First-principles data

formula & space group & method & remark & energy of mixing from Hf2TiNi and Zr2TiNi in the P4/mmm structure [meV/atom] \\
\hline
HfZrTiNi & I4/mmm & optB88-vdW & doubtful: it includes the strain energy of another functional's geometry & 1.411 \\
Hf$_3$ZrTi$_2$Ni$_2$ & I4mm & MS1 & doubtful: it includes the strain energy of another functional's geometry & 0.165 \\